{"compound": "ordered Hf0.5Zr0.5SnN2Cl2", "system": "sheet", "method": "BLYP", "E_mix (reference: ZrSnN2Cl2 and HfSnN2Cl2 sheets of the same type) [meV atom⁻¹]": 0.252}